Computed values

Formula  Case  Method  Remark  Result
Al solute at the Σ3 (112)[1-10] STGB in fcc Cu  area per solute atom of 0.63 nm²  r²SCAN  only its sign was checked against measurements  Rice-Wang strengthening energy per solute atom (positive = strengthening, negative = embrittling), solute in its most stable site on either fracture surface -0.08 eV; Δ(2γ_int), solute at its most stable site on either fracture surface -0.02 J/m²
gas-phase reaction Ga(OSiMe3)3 → Ga(OSiMe3)2 + OSiMe3  -  a collision-limit estimate on r²SCAN-D4//PBE0-D3(BJ)  not checked against measurements  log10 of the upper limit to the high-pressure-limit rate constant (s⁻¹) at 200 °C -25.7; log10 of the upper limit to the high-pressure-limit rate constant (s⁻¹) at 300 °C -17.5; log10 of the upper limit to the high-pressure-limit rate constant (s⁻¹) at 400 °C -11.7
monoclinic gallium oxide  Zn replacing Ga (Zn(Ga)), Ga tetrahedral site, q = -1  GGA-PBEsol  -  on-site force constant of Zn along the softest direction 10.4 eV/Å²; on-site force constant of Zn along the intermediate principal axis 13.6 eV/Å²; on-site force constant of Zn along the stiffest direction 15.1 eV/Å²
clean ruthenium (0001) versus OH-terminated amorphous Ta2O5 (4.7 OH/nm²)  initial uptake of bis(ethylcyclopentadienyl)ruthenium after the inhibitor 3-hexyne (100 Pa; a layer with a one-molecule gap in each cell wherever it stays), at 10 Pa precursor  transition-state theory on r²SCAN+rVV10 (no better than guessing on published processes)  this method missed its lab check on sticking probabilities; first steps on ideal surfaces, not a film's selectivity; one patch of a glass that a learned potential made; the slab has a lower form; this approach missed its lab check on selectivity; uptake on Ru(0001) is rough  log10 of the Ru(0001)/Ta2O5 uptake rate ratio at 250 °C 4.0; log10 of the Ru(0001)/Ta2O5 uptake rate ratio at 350 °C 3.4
isolated system of one neutral neon atom and one neutral rhodium atom  lowest-energy electronic solution found, classical scattering integral over the repulsive part of the pair potential, energy as E_CM  scalar-relativistic MP2  not checked against measurements; less sure, as one determinant describes the pair poorly  transport cross-section σ_tr at E = 100 eV 3.15 Å²; transport cross-section σ_tr at E = 300 eV 1.84 Å²; transport cross-section σ_tr at E = 1000 eV 0.926 Å²; transport cross-section σ_tr at E = 3000 eV 0.436 Å²
aqueous cleavage of the Si-O bond of SiF3-OGe(OH)3 (a cluster model of SiGe's oxide) by water (helped by H3PO4)  extra explicit waters: 3, etchant: 1 M, mechanism: associative  ωB97M-V/SMD//B3LYP-D4  this method missed its lab check  ΔE(IM3, adduct) relative to separated reactants -58.4 kJ mol⁻¹; electronic energy of the fourth saddle point (hydrogen transfer) measured from the separated-reactant limit -41.6 kJ mol⁻¹; electronic energy of the adduct formed as the fourth intermediate, taking the reactants at infinite separation as zero -62.9 kJ mol⁻¹; electronic energy of the fifth transition state relative to the separated reactants (H transfer) -46.9 kJ/mol; electronic energy of INT5 (adduct) relative to the isolated reactants -47.6 kJ mol⁻¹; electronic energy of the sixth transition state relative to the separated reactants (Si-O breaks) -44.5 kJ/mol
α-cristobalite SiO2 (101) with silanol number α_OH = 4.9 nm⁻² (single silanols)  O atom (in C8H21HfN2O2; bonded to H and C; accepting 2 H bonds from O, donating an H bond to O) of the adsorbed product of the step O-Hf(NEtMe)3* + glycol → O-Hf(NEtMe)2(OCH2CH2OH)* + HNEtMe (earlier: Hf(NEtMe)4 binds at O-H and loses NEtMe as HNEtMe), adsorbed at an areal density of 0.61/nm²  r²SCAN+rVV10  the product may have lower forms  bond length d(O-H) 0.98 Å; bond length d(O-C) 1.44 Å; minimum H-to-acceptor distance in H-bonds accepted from oxygen donors 1.74 Å; H···A contact length of the donated hydrogen bond (A = O) 1.84 Å; Δz above the uppermost heavy atom of the adsorbate-free surface 1.1 Å
the reaction SiF2I* → SiF2* + I* on Ru/Si-terminated CsCl-type RuSi(110)  -  optB88-vdW//rev-vdW-DF2  not checked against measurements  reaction energy relative to isolated adsorbed species, without coadsorbate interactions -0.05 eV